{"formula": "bilayer with SnSe2 below and ZrSSe above, AbC CaB stacking, ZrSSe layered Se-Zr-S from the bottom", "case": "sites lettered from the bottom, anions in capitals, strained to a common lattice", "xc": "HSE06-D3(BJ) on r²SCAN+rVV10 geometries", "remark": "not checked against measurements", "electrostatic potential difference (vacuum above minus vacuum below) [mV]": 0.4}